Compound  Space group  Case  Theory  Remark  Result
Ca2SrAs2  P-3m1  -  SevenNet-l3i5 (machine-learned potential)  -  arithmetic mean of the Voigt and Reuss shear moduli 17.89 GPa; E_VRH 46.21 GPa; second-order elastic constant C11 62.83 GPa; second-order elastic constant C12 33.23 GPa; second-order elastic constant C13 26.04 GPa; second-order elastic constant C33 44.12 GPa
stannite-type SnHgCu2Te4  -  -  DFT-r2SCAN  -  arithmetic mean of the Voigt and Reuss shear moduli 20.09 GPa; E_VRH 53.17 GPa; second-order elastic constant C11 65.87 GPa; second-order elastic constant C12 40.49 GPa; second-order elastic constant C13 42.47 GPa; second-order elastic constant C33 69.42 GPa
Ag3AuSc2  P4mm  -  PET-OMat-S (machine-learned potential)  -  arithmetic mean of the Voigt and Reuss shear moduli 39.26 GPa; E_VRH 103.2 GPa; second-order elastic constant C11 114.4 GPa; second-order elastic constant C12 87.40 GPa; second-order elastic constant C13 66.37 GPa; second-order elastic constant C33 169.0 GPa
La6As3P  Cm  -  MACE-MPA-0 (machine-learned potential)  -  arithmetic mean of the Voigt and Reuss shear moduli 14.75 GPa; E_VRH 38.63 GPa; frequency of the highest optical mode at Γ in the computed cell 231.0 cm^-1; mixing energy relative to La3P2 and La3As2 in the P-3m1 structure 0.205 meV/atom; ν_VRH 0.309; polycrystalline longitudinal elastic wave velocity vl 3.137 km s⁻¹
Ir4LuLaB4N2  Cmmm  -  PET-MAD-S 1.6 (machine-learned potential)  -  arithmetic mean of the Voigt and Reuss shear moduli 92.04 GPa; E_VRH 241.9 GPa; frequency of the highest optical mode at Γ in the computed cell 1110 cm^-1; ν_VRH 0.314; polycrystalline longitudinal elastic wave velocity vl 5.149 km s⁻¹; isotropic aggregate VS 2.682 km s⁻¹
Ga3PdSc3Ge2  P-62m  -  SevenNet-0 (machine-learned potential)  -  arithmetic mean of the Voigt and Reuss shear moduli 22.83 GPa; E_VRH 63.16 GPa; second-order elastic constant C11 110.8 GPa; second-order elastic constant C12 77.32 GPa; second-order elastic constant C13 74.53 GPa; second-order elastic constant C33 141.2 GPa
Cu2TiP2  P-3m1  -  PET-OMAD-S (machine-learned potential)  -  arithmetic mean of the Voigt and Reuss shear moduli 58.89 GPa; E_VRH 155.5 GPa; second-order elastic constant C11 241.0 GPa; second-order elastic constant C12 112.0 GPa; second-order elastic constant C13 93.54 GPa; second-order elastic constant C33 219.1 GPa
Cd2Rb2F4BrCl  I4mm  -  PET-MAD-S 1.6 (machine-learned potential)  -  arithmetic mean of the Voigt and Reuss shear moduli 6.77 GPa; E_VRH 18.73 GPa; frequency of the highest optical mode at Γ in the computed cell 425.8 cm^-1; mixing energy relative to RbCdF2Cl and RbCdF2Br in the P4mm structure 2.759 meV/atom; ν_VRH 0.383; polycrystalline longitudinal elastic wave velocity vl 2.938 km s⁻¹
GaGd3O  Pm-3m  -  MACE-MPA-0 (machine-learned potential)  not the ground state  arithmetic mean of the Voigt and Reuss shear moduli 41.89 GPa; E_VRH 108.5 GPa; second-order elastic constant C11 154.5 GPa; second-order elastic constant C12 55.23 GPa; second-order elastic constant C44 37.39 GPa; ν_VRH 0.295
La2Cu4Zn3Hg  C222  -  PET-OMat-S (machine-learned potential)  -  arithmetic mean of the Voigt and Reuss shear moduli 16.00 GPa; E_VRH 44.73 GPa; frequency of the highest optical mode at Γ in the computed cell 203.1 cm^-1; mixing energy relative to LaCu2Zn2 and LaCu2Hg2 in the I4/mmm structure 2.626 meV/atom; ν_VRH 0.398; polycrystalline longitudinal elastic wave velocity vl 3.435 km s⁻¹
Zr2Hf3S6Se4  P3m1  -  PET-OMat-S+D3(BJ) (machine-learned potential)  -  arithmetic mean of the Voigt and Reuss shear moduli 28.20 GPa; E_VRH 68.84 GPa; second-order elastic constant C11 127.6 GPa; second-order elastic constant C12 28.25 GPa; second-order elastic constant C13 11.86 GPa; second-order elastic constant C33 51.16 GPa
CdGeSe2  P4/mmm  -  SevenNet-0 (machine-learned potential)  -  arithmetic mean of the Voigt and Reuss shear moduli 32.40 GPa; E_VRH 81.98 GPa; second-order elastic constant C11 98.25 GPa; second-order elastic constant C12 50.71 GPa; second-order elastic constant C13 25.90 GPa; second-order elastic constant C33 122.1 GPa
B3N2P  I-4m2  -  DFT-PBEsol  -  arithmetic mean of the Voigt and Reuss shear moduli 252.5 GPa; E_VRH 579.5 GPa; second-order elastic constant C11 611.8 GPa; second-order elastic constant C12 51.89 GPa; second-order elastic constant C13 143.2 GPa
rubidium lithium sulfate (RbLiSO4)  F-43m  -  DFT-PBEsol  -  arithmetic mean of the Voigt and Reuss shear moduli 14.63 GPa; E_VRH 39.44 GPa; second-order elastic constant C11 51.79 GPa; second-order elastic constant C12 38.94 GPa; second-order elastic constant C44 25.15 GPa
Cu4AuRh  F-43m  -  PET-MAD-S 1.6 (machine-learned potential)  -  arithmetic mean of the Voigt and Reuss shear moduli 56.86 GPa; E_VRH 151.7 GPa; second-order elastic constant C11 207.6 GPa; second-order elastic constant C12 125.1 GPa; second-order elastic constant C44 70.52 GPa; ν_VRH 0.334
TiHfN2O  I4mm  -  DFT-PBEsol  -  arithmetic mean of the Voigt and Reuss shear moduli 43.20 GPa; E_VRH 119.4 GPa; second-order elastic constant C11 207.5 GPa; second-order elastic constant C12 156.9 GPa; second-order elastic constant C13 129.3 GPa
ZnRb2Se2  Ibam  -  MACE-MPA-0+D3(BJ) (machine-learned potential)  -  arithmetic mean of the Voigt and Reuss shear moduli 7.09 GPa; E_VRH 19.28 GPa; frequency of the highest optical mode at Γ in the computed cell 212.1 cm^-1; ν_VRH 0.359; polycrystalline longitudinal elastic wave velocity vl 2.779 km s⁻¹; isotropic aggregate VS 1.302 km s⁻¹
WGeSi  F222  -  SevenNet-l3i5 (machine-learned potential)  doubtful: it relaxed to a cell whose proportions differ from the given one's by over 8%  arithmetic mean of the Voigt and Reuss shear moduli 76.24 GPa; E_VRH 202.0 GPa; ν_VRH 0.325; polycrystalline longitudinal elastic wave velocity vl 5.248 km s⁻¹; isotropic aggregate VS 2.673 km s⁻¹; θD from the mean sound velocity 363.5 K
monoclinic silver(I) carbonate  -  at a pressure of 4 GPa  DFT-PBEsol  -  arithmetic mean of the Voigt and Reuss shear moduli 21.33 GPa; E_VRH 59.55 GPa; ν_VRH 0.396; polycrystalline longitudinal elastic wave velocity vl 4.323 km s⁻¹; isotropic aggregate VS 1.796 km s⁻¹
GaCuMg2Sr  I4mm  -  PET-OMAD-S (machine-learned potential)  -  arithmetic mean of the Voigt and Reuss shear moduli 15.68 GPa; E_VRH 41.72 GPa; second-order elastic constant C11 51.21 GPa; second-order elastic constant C12 33.28 GPa; second-order elastic constant C13 36.55 GPa; second-order elastic constant C33 54.82 GPa
SnNbY  P4/nmm  -  PET-MAD-S 1.6 (machine-learned potential)  doubtful: the cell is unstable against strain in DFT  arithmetic mean of the Voigt and Reuss shear moduli 22.96 GPa; E_VRH 62.64 GPa; second-order elastic constant C11 92.97 GPa; second-order elastic constant C12 92.38 GPa; second-order elastic constant C13 43.37 GPa; second-order elastic constant C33 147.7 GPa
AgCuZn2  Pmmn  -  PET-OMat-S (machine-learned potential)  -  arithmetic mean of the Voigt and Reuss shear moduli 18.52 GPa; E_VRH 52.22 GPa; frequency of the highest optical mode at Γ in the computed cell 201.3 cm^-1; ν_VRH 0.410; polycrystalline longitudinal elastic wave velocity vl 3.764 km s⁻¹; isotropic aggregate VS 1.468 km s⁻¹
FrInSe2  R-3m  -  PET-MAD-S 1.6+D3(BJ) (machine-learned potential)  -  arithmetic mean of the Voigt and Reuss shear moduli 20.73 GPa; E_VRH 53.26 GPa; second-order elastic constant C11 65.31 GPa; second-order elastic constant C12 29.81 GPa; second-order elastic constant C13 23.17 GPa; second-order elastic constant C33 89.56 GPa
Nb6C3N  R3  -  MACE-MPA-0 (machine-learned potential)  -  arithmetic mean of the Voigt and Reuss shear moduli 109.0 GPa; E_VRH 288.0 GPa; second-order elastic constant C11 400.7 GPa; second-order elastic constant C12 187.8 GPa; second-order elastic constant C13 204.9 GPa; second-order elastic constant C33 412.9 GPa